PET-OMat-S (machine-learned potential) predicts that the (100) surface of ScGeSe (P4/nmm) (7.3 Å film) has a surface energy γ of 0.78 J m⁻².
DFT-PBEsol predicts that HfTi3Cu2 (P4mm) has a DOS within ~0.4 eV of E_F of 0.749 states/eV per atom.
vdW-DF-cx predicts that NbWTe4 (P-3m1) has a DOS within ~0.4 eV of E_F of 0.469 states/eV per atom.
r2SCAN+rVV10 predicts that a neutral Zr_Pb center in Zr2PbO2 (I4/mmm) (25-site supercell, all Δμ = 0 relative to the elemental phases) has a formation energy of 1.65 eV.
vdW-DF2 gives a Ba_La center in SrLaAuIn (F-43m) (substituted fraction x = 1/8) a DOS within ~0.4 eV of E_F of 0.725 states/eV per atom.
HISS gives LaTi2Ga4 (I4/mmm) a calculated band gap E_g of 0.00 eV.
DFT (LDA) predicts that the HgZnSe2(110) surface (I-42d) (slab thickness = 8.3 Å) has a valence band maximum below the vacuum level of 5.74 eV.
DFT-r2SCAN predicts that an In_Ti center (site 1 of 2) in NbTi3O8 (C2/m) (substituted fraction x = 1/12) has a DOS within ~0.4 eV of E_F of 0.442 states/eV per atom.